crystal, space group, case, functional, remark, result
HfSn₂SiO₈, #71, -, MACE-MPA-0+D3(BJ) (machine-learned potential), -, lowest zone-centre optic mode frequency (negative when imaginary) 107.8 1/cm
V₄NiGa, #65, "(010)-oriented surface, 6.2 Å thick film", PBEsol+DMFT, -, largest long-lived d-shell local moment in the paramagnetic state 0.656 μ_B; highest instantaneous on-site magnetic moment of the d electrons 2.099 μ_B; effective mass enhancement 1.619
Ti₅GeSb₂, #140, "(101)-oriented surface, 6.9 Å thick film", HSE06, -, calculated band-gap energy 0.00 eV
Ag4CuIn3, P3m1, -, LDA, doubtful: it includes the strain energy of another functional's geometry, formation enthalpy 0.10 eV atom⁻¹
β-Al2TiO5, Cmcm, "W substituting for Ti, 1 in 6", r²SCAN, -, calculated largest energy gap near the Fermi level 3.014 eV; calculated highest occupied to lowest unoccupied eigenvalue gap 0.410 eV
ordered Cd₀.₂Zn₀.₈S₀.₆Te₀.₄, #44, "(010)-oriented surface, 6.1 Å thick film", HISS+SOC, -, conduction band minimum below the vacuum level 3.44 eV
TaW₃Se₆Te₂, #156, "chlorine replacing selenium (site 6 of 6), 1 out of 18", HSE06+D3(BJ), doubtful, mean density of states in a window of roughly ±0.4 eV centred on E_F 0.289 states/eV per atom
SbTeI, C2/m, "neutral Sb interstitial, 36-atom cell, from the pure elements", HSE06+D3(BJ), doubtful: it includes the strain energy of another functional's geometry, formation energy E_f 1.72 eV
Mg₄Pt₂Ag, #166, "(0001)-oriented surface, 14.2 Å thick film", r2SCAN+SOC, -, mean density of states in a window of roughly ±0.2 eV centred on E_F 0.347 states/eV per atom
Ga₇N₄P₃, #160, -, PBEsol, -, elastic constant C33 264.8 GPa; elastic constant C44 57.48 GPa; ν_H 0.273; Vickers hardness (empirical model) 9.587 GPa
ZnSn₂Bi, #160, "(112̄0)-oriented surface, 4.4 Å thick film", HSE06, doubtful: it includes the strain energy of another functional's geometry, surface energy γ 0.24 J/m^2
Sr2MgZn, P4/mmm, "(110) surface, 11.0 Å film", r2SCAN+SOC, -, surface energy γ 0.54 J/m^2
TiNbC2, P4/mmm, "(110) surface, 6.6 Å film", PBEsol, -, WF 3.77 eV
powellite (CaMoO₄), -, "ruthenium replacing molybdenum, 1 out of 4", HSE06, -, calculated highest occupied to lowest unoccupied eigenvalue gap 2.392 eV; total magnetic moment per cell 2 μ_B; maximum local spin moment 1.160 μ_B
AgAuIn₂O₄, #10, -, r2SCANh, -, calculated band-gap energy 1.37 eV
YScFe₂CGe₂, #8, "(010)-oriented surface, 9.6 Å thick film", PBEsol, -, mean density of states in a window of roughly ±0.2 eV centred on E_F 0.748 states/eV per atom; spin polarization around the Fermi energy -7.01 %; maximum local spin moment 0.962 μ_B
CsSiP₂O₇F, #4, "tin replacing phosphorus (site 2 of 2), 1 out of 8", LDA, doubtful: it includes the strain energy of another functional's geometry, substitutional energy 6.72 eV
K₂ScTlCl₆, #146, -, DSH, -, calculated largest energy gap near the Fermi level 7.139 eV; calculated highest occupied to lowest unoccupied eigenvalue gap 7.139 eV
PtSi₄P₄, #1, "arsenic replacing phosphorus (site 3 of 4), 25% As doping", r2SCANh, -, calculated largest energy gap near the Fermi level 0.559 eV; calculated highest occupied to lowest unoccupied eigenvalue gap 0.559 eV
Ga₇P₂As₃Sb₂, #1, "neutral arsenic-site vacancy (site 3 of 3), 28-atom simulation cell", r2SCAN+rVV10, doubtful, total magnetic moment per cell 0.333 μ_B; maximum local spin moment 0.084 μ_B
Ti₃Mo₅, #12, -, EAM (force field), -, mean atomic volume 16.3 Å³ per atom
LaOAt, -, "neutral oxygen-site vacancy in a sheet, 24-atom simulation cell", HSE06, -, IP 4.08 eV
Ba₂Pt₂In, #15, -, PBEsol, -, Θ_D (elastic) 172.8 K
CaCO₃-IIIb, #2, "(010)-oriented surface, 12.1 Å thick film", HSE06, -, calculated band-gap energy 6.38 eV
Nb₂Sn₄S₆Se₅Cl, #8, closely spaced impurity pair, r2SCAN+D3(BJ), "doubtful: the average over energy may be far from the value at the Fermi level itself, and can even change the other way", mean density of states in a window of roughly ±0.4 eV centred on E_F 0.161 states/eV per atom
SrZrTeO6, P312, "neutral O vacancy, 27-atom cell, from the pure elements", SevenNet-l3i5 (machine-learned potential), -, formation energy E_f 2.94 eV
MgZrRh, #62, "palladium replacing rhodium, 1 out of 8", r²SCAN, -, mean density of states in a window of roughly ±0.4 eV centred on E_F 0.583 states/eV per atom
ordered GaAs₀.₁₂₅Sb₀.₈₇₅, #38, "neutral native arsenic interstitial, 32-atom simulation cell", HSEsol, -, calculated largest energy gap near the Fermi level 0.326 eV; calculated highest occupied to lowest unoccupied eigenvalue gap 0.326 eV; total magnetic moment per cell 1 μ_B; maximum local spin moment 0.312 μ_B
ordered TlAl₀.₅Ga₀.₅Se₂, #121, -, r2SCAN+rVV10, -, G_Hill 17.29 GPa; E_VRH 44.50 GPa; ω_max(Γ) of the simulation cell 373.2 1/cm; ν_H 0.287; isotropic aggregate V_P 2.967 km/s; polycrystalline transverse sound velocity 1.622 km/s
La₃Al₄Sn₂, #12, -, SevenNet-0 (machine-learned potential), -, Θ_D (elastic) 216.6 K
Hf₄VC₅, #139, "neutral hafnium-site vacancy (site 2 of 2), 50-atom simulation cell", r²SCAN, -, average outward movement of the atoms coordinating the defect site 0.112 Å; maximum host-atom displacement Δr_max 0.215 Å
Fe2Co3Pd, P3m1, -, PET-OMat-S (machine-learned potential), -, formation enthalpy 0.08 eV atom⁻¹